DFT results

Calculations on a kink in the A-type step on the (111) surface of cubic Al (Fm-3m) (derived from the unreconstructed high-index (15 13 23) face with one kink every 12.8 Å and 9.3 Å wide terraces) with LDA on rescaled PBEsol geometries (remark: the same calculation in r2SCAN+rVV10 missed its lab check; not converged with the slab's thickness or the k-mesh) yield a kink energy of 79 meV, an estimated mean separation of thermally excited kinks (25 °C, independent-kink approximation) of 3.3 nm, an estimated mean separation of thermally excited kinks (200 °C, independent-kink approximation) of 1.3 nm and an estimated mean separation of thermally excited kinks (400 °C, independent-kink approximation) of 0.83 nm.